DFT results

Within PBEsol, hexagonal CoRh in P-6m2, hexagonal is found to have an average DOS within approximately ±0.4 eV of the Fermi level of 1.260 states/eV per atom, a spin polarisation in the vicinity of the Fermi level of -16.77 %, a maximum atom-resolved spin moment of 1.785 Bohr magnetons and a total-energy difference E − E(ordered P63/mmc) of -7.584 meV/atom.
Within r2SCAN+rVV10, monoclinic SeTe7V3W in Pm, monoclinic (lattice parameters set to WMo3SeTe7 values) is found to have an average DOS within approximately ±0.4 eV of the Fermi level of 0.699 states/eV per atom.
cubic bismuth diselenide (BiSe2) in Pa-3, cubic was studied in PBE+D3(BJ) (remark: doubtful), where its average DOS within approximately ±0.4 eV of the Fermi level equals 0.802 states/eV per atom.
Within PBEsol, trigonal Ag3Au5Sn8 in P-3m1, trigonal is found to have an average DOS within approximately ±0.4 eV of the Fermi level of 0.355 states/eV per atom.